With r²SCAN+rVV10, we obtain for the (100) surface of Cd2SnGeP4 (space group I-4) a surface energy of 0.93 J/m2.

With HSE06, we obtain for Ba4SiAs4 (space group P-43n) a computed least direct gap of 1.61 eV.